First-principles data

r2SCAN+SOC predicts that the (11-20) surface of TaZr3C2N2 (R-3m) (4.8 Å thick film) has a work function of 3.3 eV. HSE03 predicts that the (1 0 0) surface of intermetallic TaMnPt2 (I4/mmm) (3.9 Å thick film) has a work function of 4.7 eV. DFT (r2SCAN) predicts that the (1 0 0) surface of intermetallic Pd6CuAl2 (Fmmm) (4.0 Å thick film) has a work function of 5.0 eV. DFT-PBEsol gives the (1 1 0) surface of intermetallic MnFe2PtNi2 (P4mm) (3.7 Å thick film) (remark: not the ground state) a work function of 4.8 eV. vdW-DF-cx predicts that the (1 1 0) surface of intermetallic RhNiCuZn (F-43m) (6.1 Å thick film) (remark: doubtful) has a work function of 4.9 eV. DFT (r2SCAN) gives the (1 1 0) surface of intermetallic Sc5PdGa4 (P4/mmm) (9.4 Å thick film) a work function of 3.8 eV. hybrid DFT (HSE06) predicts that the (1 0 0) surface of intermetallic MnNi3 (I4/mmm) (5.3 Å thick film) (remark: doubtful) has a work function of 4.2 eV. DFT-PBEsol gives the (1 0 0) surface of intermetallic NbZnGa (P4/nmm) (7.3 Å thick film) a work function of 4.5 eV. DFT-PBEsol gives the (110) surface of Ni2GaSi (P4/mmm) (3.9 Å film) a work function of 4.9 eV. vdW-DF3-opt1 predicts that the (10-11) surface of Ag3Cu2 (R-3m) (12.0 Å film) has a work function of 4.5 eV. DFT-PBEsol gives the (11-20) surface of vanadium silver gallium carbide (V4AgGaC2) (P-6m2) (5.8 Å thick film) a work function of 3.9 eV. hybrid DFT (HSE06) gives the (10-10) surface of intermetallic Y3ZnGa2 (P-3m1) (4.3 Å thick film) a work function of 3.3 eV. DFT-PBEsol gives a slab cut parallel to the (001) plane of intermetallic AuIn (slab thickness of about 13 Å) a work function of 4.5 eV. DFT-PBEsol gives the (0 0 1) surface of intermetallic MgAuAg3 (Cmcm) (8.1 Å thick film) a work function of 4.3 eV. HISS gives the (1 1 0) surface of intermetallic Sc3AgIn2 (P4/mmm) (4.7 Å thick film) a work function of 3.8 eV. N12 gives the (100) surface of HfZrSn (P4/nmm) (6.1 Å film) a work function of 3.5 eV. vdW-DF2 predicts that the (010) surface of Cr4Ni (Fmmm) (7.7 Å film) has a work function of 5.0 eV. DFT (LDA) predicts that the (101) surface of Ta2NbAl2 (P4/mbm) (12.4 Å film) has a work function of 3.8 eV. HISS gives the (0 0 1) surface of Ti2BN (Cmcm) (7.5 Å thick film) a work function of 3.4 eV. BEEF-vdW predicts that the (10-10) surface of lanthanum yttrium oxide (La2YO3) (P-3m1) (12.1 Å thick film) has a work function of 3.1 eV. DFT (LDA) gives the (1 0 0) surface of zirconium tantalum silicide (ZrTaSi) (P4/nmm) (3.8 Å thick film) a work function of 4.0 eV. DFT (LDA) gives the (11-20) surface of AgCu2 (P-3m1) (4.0 Å film) a work function of 4.6 eV. DFT-PBEsol predicts that the (1 1 0) surface of intermetallic VCr2Mn (F-43m) (6.0 Å thick film) (remark: doubtful) has a work function of 4.9 eV. BEEF-vdW gives the (1 0 0) surface of yttrium ruthenium fluoride (Y2RuF2) (I4/mmm) (7.0 Å thick film) (remark: doubtful) a work function of 3.6 eV.